Calculated properties

Ti3Fe3AsP2 in P-62m; DFT-HSE06 (remark: doubtful: it includes the strain energy of another functional's geometry); ΔH_mix relative to TiFeP (P-62m) and TiFeAs (P-62m) 5.524 meV/atom
Fe3Ti3As2P in P-6; rSCAN (remark: doubtful: it includes the strain energy of another functional's geometry); ΔH_mix relative to TiFeP (P-62m) and TiFeAs (P-62m) 2.145 meV/atom